Sc3CoSn (P63/mmc) by r²SCAN => EFG tensor eigenvalue V_zz for Sc -3.94 ×10²¹ V/m², (V_xx − V_yy)/V_zz at the Sc site 0.56, Sc quadrupolar coupling constant C_Q (absolute value) 21.0 MHz, highest zero-field quadrupole resonance frequency of the Sc nuclei 4.34 MHz, EFG tensor eigenvalue V_zz for Co -6.66 ×10²¹ V/m², (V_xx − V_yy)/V_zz at the Co site 0.00
NdIrGe (Pnma), Ir-193 Mossbauer data by r²SCAN => iridium quadrupole splitting Δ 3.38 mm/s, EFG tensor eigenvalue V_zz for Ir 21.7 ×10²¹ V/m², (V_xx − V_yy)/V_zz at the Ir site 0.20
geversite (platinum diantimonide) by revTPSS => calculated energy band gap 0.00 eV; vs lab value: band gap = 0.11 eV (pyrite)
SrBSe3 (P21/c) by r²SCAN+rVV10 shifted to the HSE06 gap => direct-transition absorption coefficient α(589 nm) 4.6 per μm, maximum theoretical PV efficiency for a 0.5-micrometer-thick absorber (direct absorption only) 22.4 %